Calculated properties

Formula, Space group, Theory, ΔE_coh (DMC − DFT) [eV per atom]
zinc blende BP, -, "diffusion Monte Carlo on cohesion (with LDA's fixed nodes, against r2SCAN)", -0.06
B₂SO₆, No. 72, "diffusion Monte Carlo on cohesion (with LDA's fixed nodes, against r2SCAN+rVV10)", -0.14